{"compound": "Ir1 Ni1 Si2 Ti2(100) slab", "space_group": "Pmn21, No. 31", "system": "7.4 Å film", "method": "r²SCAN", "mean nearest-neighbour distance [Å]": 2.370, "slab thickness between the outermost nuclei [Å]": 6.182, "smallest interatomic separation [Å]": 2.191}
{"compound": "Ta2 V1(001) slab", "space_group": "Fmmm, No. 69", "system": "19.9 Å film", "method": "GGA-PBEsol", "mean nearest-neighbour distance [Å]": 2.634, "slab thickness between the outermost nuclei [Å]": 17.38, "smallest interatomic separation [Å]": 2.594}